At the PET-OMat-S (machine-learned potential) level, Na4Cl3F (Pm-3m) (remark: doubtful: the cell and its end members may not have kept one structure) shows a mixing enthalpy with respect to Fm-3m NaCl and Fm-3m NaF of 76.24 meV/atom.